crystal; symmetry; case; method; remark; result
W2SSe3; Pmn21, no. 31; two-dimensional crystal, 2-layer slab; DFT (LDA); doubtful; ionization potential 5.43 eV
Ni3Ga4 (001); C2/m, no. 12; 4.6 Å thick layer; DFT-PBE; -; mean density of states in a window of roughly ±0.2 eV centred on EF 0.567 states/eV per atom
SnGeO4; I41/a, no. 88; -; B3LYP; -; "computed width of the largest electronic gap close to EF 2.851 eV; computed gap between the highest occupied and lowest unoccupied levels 2.851 eV"
InSb (indium antimonide); P3m1, no. 156; neutral In-on-Sb antisite (In_Sb), 36-atom cell, Sb-rich growth conditions; DFT (LDA); doubtful: it includes the strain energy of another functional's geometry; ΔEf 1.35 eV